Simulation summary

[the study of a defect (r2SCAN+rVV10, against HSE06's band edges)] ScSb3Te6 (R-3m), Si on Te's site: ΔH_f of the defect at E_F = E_VBM + E_g/2 in its most favorable growth limit = 1.73 eV
[r2SCAN+rVV10] BaSrCeBiO6 (P-1): rigidity modulus = 52 GPa, elastic modulus = 135 GPa
[DFT (r2SCAN)] MgGa2As2 (R-3m): crystallographic density D_x = 4.91 g/cm^3, E_hull (compound itself excluded from the hull) = 82 meV/atom, cohesive energy E_c = 3.05 eV/atom, D(E_F) = 0.07 per eV per atom
[DFT (r2SCAN)] CoNi3Ge4 (Pm): formation energy from the elements = -0.2 eV/atom
[DFT (r2SCAN)] Sr2Rh3Zn (R-3m), (0001) slab: r²SCAN ΔE_ads(H) = -0.90 eV, r²SCAN ΔE_ads(S) = -3.463 eV, r2SCAN-calculated ΔΔE_ads(H − S) = 2.56 eV
[r2SCAN+rVV10] Sn3Te2Se (P-3m1), (10-12) surface: surface energy σ = 0.3 J/m^2
[DFT (r2SCAN)] Sr3Ag4Si4 (Immm): formation energy from the elements = -0.3 eV/atom
[DD-RSH-CAM with spin-orbit coupling] BiMg2O4 (Pmna): theoretical bandgap energy = 2.9 eV